Calculated properties

compound, case, method, remark, nearest Ir neighbour distance from the Cu solute [Å], nearest Al neighbour distance from the Cu solute [Å], nearest O neighbour distance from the Cu solute [Å], atoms-in-molecules (AIM) charge of the Cu solute atom [e], V_Voronoi of the Cu solute [Å3]
Cu substituting for Ir at the coincidence interface of IrAl(110) with O-terminated α-quartz SiO2(0001), "most stable site, one solute atom per 1.27 nm², matched at 10:6 surface cells, rotated by 0°, SiO2 strained by 1.4% and -0.6%", r2SCAN meta-GGA, "an idealized interface, with no sites tried inside the SiO2; the partner has distorted; the host has moments that may be an artifact", 2.61, 2.75, 3.54, 0.17, 17.7